DFT results

Calculations on Al on Hf's site next to interstitial H in monoclinic HfO2 [P21/c] (charge 0, C1 symmetry) with PBEsol at r2SCAN's lattice yield a bond length H-O (at the defect) of 0.990 Å, a distance H···O (to the nearest acceptor that the defect's H faces) of 1.963 Å and a mean distance from Al to 3 O neighbours (for the defect's Al) of 1.908 Å. Calculations on Sn on Si's site next to interstitial H in alpha-quartz SiO2 [P3221] (charge -1, C1 symmetry) with RPBE at r2SCAN's lattice yield a bond length H-O (at the defect, 72-site cell, one k-point) of 1.001 Å and a distance H···O (to the nearest acceptor that the defect's H faces, 72-site cell, one k-point) of 1.519 Å. With PBEsol at r2SCAN's lattice, we obtain for a complex of substitutional chlorine on the oxygen site and an interstitial hydrogen atom in alpha-alumina (charge +2, C1 symmetry) a bond length H-O (at the defect) of 1.009 Å and a distance H···O (to the nearest acceptor that the defect's H faces) of 1.677 Å. Calculations on a complex of substitutional boron on the silicon site and an interstitial hydrogen atom in zircon-type hafnium silicate (charge 0, C1 symmetry) with PBEsol at r2SCAN's lattice yield a bond length H-O (at the defect) of 0.989 Å, a distance H···O (to the nearest acceptor that the defect's H faces) of 2.252 Å and a mean distance from B to 3 O neighbours (for the defect's B) of 1.415 Å. With RPBE at r2SCAN's lattice, we obtain for Al on In's site next to interstitial H in bixbyite In2O3 [Ia-3] (charge +1, C1 symmetry) a bond length H-O (at the defect) of 0.989 Å, a distance H···O (to the nearest acceptor that the defect's H faces) of 1.835 Å and a mean distance from Al to 2 O neighbours (for the defect's Al) of 1.925 Å. With HSE06 at r2SCAN's lattice, we obtain for a complex of substitutional aluminum on the zirconium site and an interstitial hydrogen atom in monoclinic zirconia [#14] (charge 0, C1 symmetry) a bond length H-O (at the defect, 72-site cell, one k-point) of 0.967 Å, a distance H···O (to the nearest acceptor that the defect's H faces, 72-site cell, one k-point) of 2.147 Å and a mean distance from Al to 3 O neighbours (for the defect's Al, 72-site cell, one k-point) of 1.908 Å. Calculations on a complex of substitutional indium on the tin site and an interstitial hydrogen atom in tetragonal rutile tin dioxide (charge 0, C1 symmetry) with RPBE at r2SCAN's lattice yield a bond length H-O (at the defect) of 0.997 Å and a distance H···O (to the nearest acceptor that the defect's H faces) of 1.873 Å. Calculations on interstitial H next to interstitial O in beta-Ga2O3 [C2/m] (charge +1, at a 3-fold site of O, C1 symmetry) with r2SCAN yield a bond length H-O (the shortest at the defect, 80-site cell, one k-point) of 1.013 Å, a distance H···O (to the nearest acceptor that the defect's H faces, 80-site cell, one k-point) of 1.491 Å, a bond length O-O (at the defect, 80-site cell, one k-point) of 1.430 Å and a net spin moment of 0 μB. Calculations on a complex of substitutional magnesium on the hafnium site and an interstitial hydrogen atom in ordered Hf0.5Zr0.5O2 [#7] (polar orthorhombic phase, Hf and Zr in alternate (001) planes, charge -1, C1 symmetry) with r2SCAN yield a bond length H-O (at the defect) of 0.970 Å, a distance H···O (to the nearest acceptor that the defect's H faces) of 2.075 Å and a net spin moment of 0 μB. Calculations on a complex of substitutional tin on the zinc site and an interstitial hydrogen atom in wurtzite zinc oxide [#186] (charge +1, Cs symmetry) with PBEsol at r2SCAN's lattice yield a bond length H-O (at the defect) of 0.993 Å and a distance H···O (to the nearest acceptor that the defect's H faces) of 2.071 Å. Calculations on a complex of a titanium vacancy defect and an interstitial hydrogen atom in anatase titanium dioxide [#141] (charge -3, C1 symmetry) with r2SCAN yield a bond length H-O (at the defect) of 0.987 Å, a distance H···O (to the nearest acceptor that the defect's H faces) of 1.731 Å and a net spin moment of 0 μB. Calculations on a complex of an interstitial fluorine atom and an interstitial hydrogen atom in IGZO [#10] (Ga and Zn ordered in rows, charge 0, C1 symmetry) with RPBE at r2SCAN's lattice yield a bond length H-O (at the defect, 84-site cell, one k-point) of 0.977 Å, a distance H···F (to the nearest acceptor that the defect's H faces, 84-site cell, one k-point) of 2.14 Å and a bond length F-Ga (at the defect, 84-site cell, one k-point) of 1.949 Å.